First-principles data

* GeSi5C2 in Amm2, at p = 3 GPa: HSE06 (remark: without LO-TO splitting) maximum zone-center phonon frequency (no LO-TO splitting) 668 1/cm
* TiAl5 in C2/m: EAM (force field) atomic volume 17.0 Å³ per atom
* Pb5ZnSe6 in C2/m, constrained to the Pb5CdSe6 lattice: HSE06 mean NN distance 2.862 Å, avg. NN distance at the Zn site (6 neighbors) 2.798 Å
* Fe8Co2SnSi in I4/mmm: PBEsol (remark: without LO-TO splitting) maximum zone-center phonon frequency (no LO-TO splitting) 317 1/cm
* InAl2As3 in Imm2, -3.6% (001) biaxial strain, out-of-plane dimension fixed: LDA calculated band gap 1.12 eV
* Al8P4As3Sb in P3m1, uniaxial strain ε = -0.75% along [11-20]: r2SCAN+SOC atomic volume 22.3 Å³ per atom
* HgPbF6 in R-3: r²SCAN calculated band gap 1.90 eV
* Ag, uniaxial strain ε = +1.6% along [111]: WC ρ0λ within the basal plane 8.563 10⁻¹⁶ Ω m², ρλ figure of merit for c-axis transport 8.675 10⁻¹⁶ Ω m², strain energy per atom 1.930 meV atom⁻¹, uniaxial stress (tension positive) 2.410 GPa